In<sub>3</sub>Zn<sub>8</sub>Ca<sub>3</sub> [Immm, orthorhombic] / r2SCAN (remark: metallic, and in good metals electrons carry most of the heat) / ratio of bulk modulus to shear modulus 1.89 / longitudinal speed of sound 4.12 km s⁻¹ / speed of sound (transverse waves) 2.30 km s⁻¹ / average sound velocity 2.56 km s⁻¹ / Debye temperature T<sub>D</sub> 279 K / amorphous limit of the lattice thermal conductivity 0.65 W m-1 K-1
GaCa<sub>2</sub>SbO<sub>6</sub> [P2<sub>1</sub>/c, monoclinic] / r2SCAN / ratio of bulk modulus to shear modulus 1.93 / longitudinal speed of sound 7.44 km s⁻¹ / speed of sound (transverse waves) 4.12 km s⁻¹ / average sound velocity 4.59 km s⁻¹ / Debye temperature T<sub>D</sub> 606 K / amorphous limit of the lattice thermal conductivity 1.7 W m-1 K-1
Al<sub>4</sub>Fe<sub>5</sub>W [P4/mmm, tetragonal] / r2SCAN (remark: metallic, and in good metals electrons carry most of the heat) / ratio of bulk modulus to shear modulus 1.51 / longitudinal speed of sound 5.91 km s⁻¹ / speed of sound (transverse waves) 3.51 km s⁻¹ / average sound velocity 3.88 km s⁻¹ / Debye temperature T<sub>D</sub> 496 K / amorphous limit of the lattice thermal conductivity 1.3 W m-1 K-1
ZnH2C4O4 [C2/c] / r2SCAN / ratio of bulk modulus to shear modulus 1.40 / longitudinal speed of sound 3.55 km s⁻¹ / speed of sound (transverse waves) 2.15 km s⁻¹ / average sound velocity 2.37 km s⁻¹ / Debye temperature T<sub>D</sub> 318 K / amorphous limit of the lattice thermal conductivity 0.89 W m-1 K-1
Al<sub>3</sub>Ta<sub>4</sub>Ti<sub>2</sub>C<sub>3</sub> [C2/c, monoclinic] / r2SCAN (remark: metallic, and in good metals electrons carry most of the heat) / ratio of bulk modulus to shear modulus 1.38 / longitudinal speed of sound 6.31 km s⁻¹ / speed of sound (transverse waves) 3.84 km s⁻¹ / average sound velocity 4.24 km s⁻¹ / Debye temperature T<sub>D</sub> 522 K / amorphous limit of the lattice thermal conductivity 1.3 W m-1 K-1
Rh4Pt4In [I4/mmm] / r2SCAN (remark: metallic, and in good metals electrons carry most of the heat) / ratio of bulk modulus to shear modulus 2.45 / longitudinal speed of sound 4.80 km s⁻¹ / speed of sound (transverse waves) 2.47 km s⁻¹ / average sound velocity 2.76 km s⁻¹ / Debye temperature T<sub>D</sub> 333 K / amorphous limit of the lattice thermal conductivity 0.89 W m-1 K-1
RhNi<sub>2</sub>Sc [P4/mmm, tetragonal] / r2SCAN (remark: metallic, and in good metals electrons carry most of the heat) / ratio of bulk modulus to shear modulus 2.26 / longitudinal speed of sound 5.70 km s⁻¹ / speed of sound (transverse waves) 3.01 km s⁻¹ / average sound velocity 3.36 km s⁻¹ / Debye temperature T<sub>D</sub> 422 K / amorphous limit of the lattice thermal conductivity 1.2 W m-1 K-1
MnCrB [C2/m, monoclinic] / r2SCAN (remark: metallic, and in good metals electrons carry most of the heat) / ratio of bulk modulus to shear modulus 1.02 / longitudinal speed of sound 7.68 km s⁻¹ / speed of sound (transverse waves) 5.01 km s⁻¹ / average sound velocity 5.49 km s⁻¹ / Debye temperature T<sub>D</sub> 773 K / amorphous limit of the lattice thermal conductivity 2.2 W m-1 K-1
NbSr<sub>2</sub>Li<sub>3</sub>N<sub>4</sub> [Pnnm, orthorhombic] / r2SCAN / ratio of bulk modulus to shear modulus 1.69 / longitudinal speed of sound 6.24 km s⁻¹ / speed of sound (transverse waves) 3.59 km s⁻¹ / average sound velocity 3.98 km s⁻¹ / Debye temperature T<sub>D</sub> 497 K / amorphous limit of the lattice thermal conductivity 1.3 W m-1 K-1
Sc2Pt9Ga [P4/mmm] / r2SCAN (remark: metallic, and in good metals electrons carry most of the heat) / ratio of bulk modulus to shear modulus 2.51 / longitudinal speed of sound 4.49 km s⁻¹ / speed of sound (transverse waves) 2.29 km s⁻¹ / average sound velocity 2.57 km s⁻¹ / Debye temperature T<sub>D</sub> 307 K / amorphous limit of the lattice thermal conductivity 0.81 W m-1 K-1
FeSi<sub>4</sub>As<sub>4</sub> [P1, triclinic] / r2SCAN / ratio of bulk modulus to shear modulus 1.22 / longitudinal speed of sound 6.57 km s⁻¹ / speed of sound (transverse waves) 4.11 km s⁻¹ / average sound velocity 4.53 km s⁻¹ / Debye temperature T<sub>D</sub> 515 K / amorphous limit of the lattice thermal conductivity 1.2 W m-1 K-1
Al<sub>5</sub>CuPtLa [Imm2, orthorhombic] / r2SCAN (remark: metallic, and in good metals electrons carry most of the heat) / ratio of bulk modulus to shear modulus 1.69 / longitudinal speed of sound 5.52 km s⁻¹ / speed of sound (transverse waves) 3.18 km s⁻¹ / average sound velocity 3.53 km s⁻¹ / Debye temperature T<sub>D</sub> 400 K / amorphous limit of the lattice thermal conductivity 0.96 W m-1 K-1